ZrSi3CGe3 (R3m); PET-OMat-S (machine-learned potential); ΔH_f 0.2 eV per atom